Simulation summary

Q: What does transition-state theory with Eckart tunneling on ωB97M-V//ωB97X-D3(BJ) give for the protolytic ligand substitution of SnCl4(g) with CH3CH(CH3)OH(g) that produces Sn(CH3CH(CH3)O)Cl3(g) and releases HCl(g) (remark: this method missed its lab check on rates)?
A: The decadic logarithm of the fraction of reactive collisions in the infinite-pressure limit at 100 °C is -11.2, the decadic logarithm of the fraction of reactive collisions in the infinite-pressure limit at 200 °C is -10.1, the decadic logarithm of the fraction of reactive collisions in the infinite-pressure limit at 300 °C is -9.3 and the decadic logarithm of the fraction of reactive collisions in the infinite-pressure limit at 400 °C is -8.8.

Q: What does transition-state theory with Eckart tunneling on ωB97M-V//ωB97X-D3(BJ) give for the gas-phase reaction NH3 + SiCl(OSiH3)3 → HCl + Si(NH2)(OSiH3)3 (second reactant: a molecular model of a chloride; surface modeled: silica) (remark: not checked against measurements)?
A: The decadic logarithm of the fraction of reactive collisions in the infinite-pressure limit at 100 °C is -10.7, the decadic logarithm of the fraction of reactive collisions in the infinite-pressure limit at 200 °C is -9.6, the decadic logarithm of the fraction of reactive collisions in the infinite-pressure limit at 300 °C is -8.8 and the decadic logarithm of the fraction of reactive collisions in the infinite-pressure limit at 400 °C is -8.2.

Task: estimate the transition-state theory with Eckart tunneling on ωB97M-V//ωB97X-D3(BJ) result for the gas-phase protolysis NbH3Cp2 + HI → NbH3CpI + CpH (remark: this method missed its lab check on rates; one step's saddle wasn't found in DFT).
Answer: decadic logarithm of the fraction of reactive collisions in the infinite-pressure limit at 100 °C -23.9, decadic logarithm of the fraction of reactive collisions in the infinite-pressure limit at 200 °C -19.6, decadic logarithm of the fraction of reactive collisions in the infinite-pressure limit at 300 °C -16.8 and decadic logarithm of the fraction of reactive collisions in the infinite-pressure limit at 400 °C -14.8

Q: What does transition-state theory with Eckart tunneling on ωB97M-V//ωB97X-D3(BJ) give for the gas-phase protolysis Ru(dmpd)2 + N2H4 → Ru(NH2NH)(dmpd) + Hdmpd (Hdmpd: 2,4-dimethyl-1,3-pentadiene, dmpd: 2,4-dimethylpentadienyl) (remark: this method missed its lab check on rates)?
A: The decadic logarithm of the fraction of reactive collisions in the infinite-pressure limit at 100 °C is -16.0, the decadic logarithm of the fraction of reactive collisions in the infinite-pressure limit at 200 °C is -13.8, the decadic logarithm of the fraction of reactive collisions in the infinite-pressure limit at 300 °C is -12.3 and the decadic logarithm of the fraction of reactive collisions in the infinite-pressure limit at 400 °C is -11.3.